First-principles data

r2SCAN+rVV10 predicts that the (332) facet of Th<sub>4</sub>AlGe (thorium aluminum germanide) [#97] has a surface energy of 1.48 J m-2.